{"compound": "Ta2Cd", "space_group": "I4/mmm, No. 139", "method": "r2SCAN meta-GGA", "DOS within ~0.2 eV of E_F [states/eV per atom]": 1.016, "average electron speed at the Fermi level [10⁵ m/s]": 3.450}